DFT results

DD-RSH-CAM with spin-orbit coupling gives Ba2CdAs2 in Cmc21 a calculated difference between the lowest direct and fundamental band gaps (E_dir − E_g) in DD-RSH-CAM of 0.00 eV.
DD-RSH-CAM with spin-orbit coupling predicts that kyawthuite (BiSbO₄) in C2/c, monoclinic has a calculated difference between the lowest direct and fundamental band gaps (E_dir − E_g) in DD-RSH-CAM of 0.34 eV.
DD-RSH-CAM with spin-orbit coupling gives ordered Mg₀.₅Zn₀.₅O in Pna2₁, orthorhombic a calculated difference between the lowest direct and fundamental band gaps (E_dir − E_g) in DD-RSH-CAM of 0.00 eV.
DD-RSH-CAM with spin-orbit coupling gives BiAl(BO₃)₂ in R-3, rhombohedral a calculated difference between the lowest direct and fundamental band gaps (E_dir − E_g) in DD-RSH-CAM of 0.16 eV.
DD-RSH-CAM gives MgAl₂CS₂ in P-3m1, trigonal a calculated difference between the lowest direct and fundamental band gaps (E_dir − E_g) in DD-RSH-CAM of 1.04 eV.
DD-RSH-CAM with spin-orbit coupling gives Hg₂Ta₂O₇ pyrochlore a calculated difference between the lowest direct and fundamental band gaps (E_dir − E_g) in DD-RSH-CAM of 0.57 eV.
DD-RSH-CAM with spin-orbit coupling gives CuBS₂ in Pna2₁, orthorhombic a calculated difference between the lowest direct and fundamental band gaps (E_dir − E_g) in DD-RSH-CAM of 0.21 eV.
DD-RSH-CAM with spin-orbit coupling predicts that KTl₃F₄ in P4/nmm, tetragonal has a calculated difference between the lowest direct and fundamental band gaps (E_dir − E_g) in DD-RSH-CAM of 0.17 eV.
DD-RSH-CAM with spin-orbit coupling predicts that Al₂Ge₅O₁₃ in P-1, triclinic has a calculated difference between the lowest direct and fundamental band gaps (E_dir − E_g) in DD-RSH-CAM of 0.06 eV.
DD-RSH-CAM with spin-orbit coupling predicts that ZnGaGeAs₃ in C222₁, orthorhombic has a calculated difference between the lowest direct and fundamental band gaps (E_dir − E_g) in DD-RSH-CAM of 0.00 eV.
DD-RSH-CAM with spin-orbit coupling gives BeZnSi2As4 in I-4 a calculated difference between the lowest direct and fundamental band gaps (E_dir − E_g) in DD-RSH-CAM of 0.00 eV.
DD-RSH-CAM with spin-orbit coupling gives ZnBeS₂ in P4₁2₁2, tetragonal a calculated difference between the lowest direct and fundamental band gaps (E_dir − E_g) in DD-RSH-CAM of 0.00 eV.